Simulation summary

r2SCAN meta-GGA run on HgZn3S4 in R3m, No. 160, neutral Hg vacancy (VHg) (site 2 of 2), 48-atom cell, from the pure elements finished: energy of formation = 1.97 eV
MACE-MPA-0 (machine-learned potential) run on Mg3Y3AgCuZn in P-6, No. 174, neutral Ag on the Y site (AgY), 27-atom cell, from the pure elements finished: energy of formation = 1.08 eV
BEEF-vdW run on Ca2CoIn8 in P4/mmm, No. 123, neutral Ca vacancy (VCa), 33-atom cell, from the pure elements (remark: doubtful: it includes the strain energy of another functional's geometry) finished: energy of formation = 1.45 eV
optB86b-vdW run on InAl4As2Sb3 in Cm, No. 8, neutral Sb on the As site (SbAs) (site 2 of 2), 30-atom cell, from the pure elements (remark: doubtful: it includes the strain energy of another functional's geometry) finished: energy of formation = 0.67 eV